Simulation summary

Task: estimate the r²SCAN+rVV10 result for the band of the Si-O stretch of OH bonded to Si (mixed with the motion of the slab's own bonds; bend of OH bonded to Si; 2 modes per cell) at the reacting site before the step O-SiMe3* + MgCp2 → O-Mg(C5H5)* + Si(C5H5)Me3 (earlier: SiMe3(NMe2) binds at O-H and loses NMe2 as HNMe2) on (101) surface of α-cristobalite SiO2 with 4.9 Q³ silanols/nm² (A_cell = 1.6 nm²).
Answer: average length of the bonds undergoing the stretching vibration 1.624 Å, axial component of the bond's Cartesian interatomic force constant 27.3 eV/Å² and portion of the band attributable to the stated motion 58 %

Task: estimate the PBEsol result for the band of the antisymmetric Mo-Cl stretch of Cl bonded to Hf and Mo (one mode per cell) at the reacting site after the step O-H* + MoOCl4 → O-MoOCl3* + HCl on hydroxylated monoclinic HfO2(-111) with terminal and bridging OH densities of 2.3 and 2.3 nm⁻² respectively (A_cell = 1.3 nm²) (remark: other bonds also changed, which the equation doesn't show; the product may have lower forms).
Answer: average length of the bonds undergoing the stretching vibration 2.349 Å